{"formula": "extra H atom at an interstitial site near the amorphous HfO2/amorphous SiO2 interface", "case": "host a-HfO2, depth from interface 1: 4.0 Å, bonded neighbors: 1 O at q = +2, 3 Hf at q = -1", "xc": "HISS", "remark": "one site in one model; a metastable level in HSE06; the glass itself may hold the carrier; the H stays a proton, with its electrons on the stack's own atoms; the same calculation in HSE06 missed its lab check", "+1/0 CTL referenced to the VBM of amorphous HfO2 [eV]": 6.23}